Calculated properties

Q: What does RPBE give for In diffusion along the Σ3(111)[1$\bar{1}$0] symmetric tilt GB in fcc Cu (remark: the same calculation in r2SCAN missed its lab check)?
A: The segregation energy referenced to the solute's lowest-energy site in bulk Cu (negative values favor segregation) is 0.01 eV.

Task: estimate the RPBE result for Bi diffusion along the coincidence interface of Cu(111) with Ti-terminated TiN(111) (matched at 4:3 surface cells, rotated by 30°, TiN strained by -2.4% and -2.4%) (remark: the same calculation in r2SCAN missed its lab check; an idealized interface).
Answer: segregation energy referenced to the solute's lowest-energy site in bulk Cu (negative values favor segregation) -0.47 eV

Task: estimate the PBEsol result for Ag diffusion along the Cu(111)/Si-terminated 3C-SiC(111) coincidence interface (13:9 coincidence cell, rotation angle 13.9°, SiC strained by -1.4% and -1.4%) (remark: the same calculation in r2SCAN missed its lab check; an idealized interface).
Answer: segregation energy referenced to the solute's lowest-energy site in bulk Cu (negative values favor segregation) -0.07 eV